HfSnSSe3 (space group P3m1), +1% biaxial strain in the (0001) plane by PBE0 → theoretical VBM–CBM gap 1.86 eV
ordered Ga0.5Al0.5Bi (space group P-4m2, no. 115), in the GaAlSb2 lattice by PBE0 → theoretical VBM–CBM gap 0.41 eV